Simulation summary

* ZnSe (I-4m2): HSE06@PBE calculated band gap 2.29 eV [lab value: ZnSe (F-43m): band gap = 2.58 eV (298 K, direct)]
* rhombohedral SrPbCl4(11-20) (R-3m), film thickness 10.0 Å: PBE0@PBE calculated band gap 5.98 eV